DFT results

[RPBE at r2SCAN's lattice] cubic In₂O₃, O–Mo defect pair (Oᵢ–Mo_In), C1 geometry, q = +1: d(O–Mo) at the defect = 1.810 Å